DFT results

HfZrO4 (P-1), Sc on Hf's site, an ordered alloy by HSE -> closest scandium–oxygen distance, charge state +1 2.06 Å, distance of the Sc atom from the lattice site, charge +1 0.20 Å, closest scandium–oxygen distance, charge state -1 2.06 Å, distance of the Sc atom from the lattice site, charge -1 0.03 Å